Calculated properties

## rhombohedral Y2Al2Se (space group R-3m, no. 166)
DFT (r2SCAN) results
formation energy per atom: -1.13 eV atom⁻¹

## trigonal In5AlAs2Sb4 (space group P3m1, no. 156)
DFT (r2SCAN) results
formation energy per atom: -0.27 eV atom⁻¹

## rhombohedral Ag2CaPbBr6 (space group R3, no. 146)
MACE-MPA-0 (machine-learned potential) results
formation energy per atom: -1.17 eV atom⁻¹

## InGa3Al2N6 (space group Pmm2)
DFT (PBEsol) results
formation energy per atom: -0.74 eV atom⁻¹

## cubic Cs2SrCdBr6 (space group Fm-3m, no. 225)
DFT (r2SCAN) results
formation energy per atom: -1.99 eV atom⁻¹

## cubic Sc6SiGeC2 (space group Fm-3m, no. 225)
SevenNet-0 (machine-learned potential) results
formation energy per atom: -0.80 eV atom⁻¹

## trigonal CrTaAs2 (space group P-3m1, no. 164)
SevenNet-0 (machine-learned potential) results
remark: doubtful: it relaxed to a cell whose proportions differ from the given one's by over 8%
formation energy per atom: -0.38 eV atom⁻¹

## cubic HfPtSi (space group F-43m, no. 216)
MACE-MPA-0 (machine-learned potential) results
formation energy per atom: -1.02 eV atom⁻¹

## fluorite-type yttrium(II) hydride
SevenNet-l3i5 (machine-learned potential) results
formation energy per atom: -0.69 eV atom⁻¹
measured: formation enthalpy -54 kcal/mol (298.15 K)

## orthorhombic RbNa2H3 (space group Immm, no. 71)
DFT (r2SCAN) results
formation energy per atom: -0.26 eV atom⁻¹

## MoN2 (space group Fd-3m)
PET-MAD-S 1.6 (machine-learned potential) results
formation energy per atom: -0.17 eV atom⁻¹

## HfZrVN3 (space group P3m1)
mBEEF results
remark: not the ground state; doubtful
formation energy per atom: -1.54 eV atom⁻¹